Simulation summary

When CaIn2Cl4 (C2/m) is calculated with r2SCAN+rVV10, the lowest optical phonon frequency at Γ (imaginary shown as negative) is 25.47 cm⁻¹.

When Be5Se2Te3 (I-4m2) is calculated with GFN1-xTB (tight binding), the lowest optical phonon frequency at Γ (imaginary shown as negative) is 83.56 cm⁻¹.

We ran MACE-MPA-0 (machine-learned potential) on TaInO2 (R-3m) and found that its lowest optical phonon frequency at Γ (imaginary shown as negative) is 46.01 cm⁻¹.

When MnFe2 (Cmcm) (+2.4% (100) biaxial strain, out-of-plane dimension fixed) is calculated with PET-OMat-S (machine-learned potential), the lowest optical phonon frequency at Γ (imaginary shown as negative) is 125.9 cm⁻¹.

We ran GGA-PBEsol on Cd4ZnSe2Te3 (R3m) and found that its lowest optical phonon frequency at Γ (imaginary shown as negative) is 21.86 cm⁻¹, its average lattice thermal conductivity at room temperature is 3.567 W/m·K, its κ_lat ⊥ c at room temperature is 3.817 W/m·K and its isotopically pure lattice thermal conductivity κ_pure at room temperature, averaged over x, y and z is 3.614 W/m·K.

When AgMg2GaO4 (I-42m) is calculated with GGA-PBEsol, the lowest optical phonon frequency at Γ (imaginary shown as negative) is 81.22 cm⁻¹.

We ran SevenNet-0 (machine-learned potential) on ReInAl2 (I4/mmm) and found that its lowest optical phonon frequency at Γ (imaginary shown as negative) is 83.79 cm⁻¹.

We ran rev-vdW-DF2 on NbMoSe3Te (P3m1) (-3% isotropic strain within the (0001) plane) and found that its lowest optical phonon frequency at Γ (imaginary shown as negative) is 22.56 cm⁻¹.

We ran PET-MAD-S 1.6 (machine-learned potential) on Al4Se3STe2 (C2) (remark: doubtful: this method may have relaxed the cell to another structure than the given one) and found that its lowest optical phonon frequency at Γ (imaginary shown as negative) is -28.18 cm⁻¹.

When Sc2MoAl2Ga (C2/m) (applied [010]–[100] shear of +3.6%) is calculated with PET-OMAD-S (machine-learned potential), the lowest optical phonon frequency at Γ (imaginary shown as negative) is 102.4 cm⁻¹.

We ran MACE-MPA-0 (machine-learned potential) on Zr2Cd3 (P4/nmm) (constrained to the Zr2Au3 lattice) and found that its lowest optical phonon frequency at Γ (imaginary shown as negative) is 26.99 cm⁻¹.

When fluorite-type PtSn2 (Fm-3m) (+2.4% isotropic strain within the (110) plane) is calculated with GGA-PBEsol, the lowest optical phonon frequency at Γ (imaginary shown as negative) is 109.9 cm⁻¹.